First-principles data

- interstitial oxygen in low-density amorphous InGaZnO4 (4.75 g/cm³), where the defect of charge 0 is a peroxide species, each O coordinated to Ga and Zn, the first at 1.91 and 2.03 Å, the second at 1.89 and 2.20 Å, respectively: HISS (remark: a learned potential made the glass; not checked against measurements, and a related check on crystals missed; a single hole may be bound too weakly; one site in one model; a lower form of another sort isn't counted) (0/-) charge transition level below the CBM 0.69 eV, (-/2-) charge transition level below the CBM 1.93 eV, (0/-) charge transition level above the VBM 2.92 eV, (-/2-) charge transition level above the VBM 1.68 eV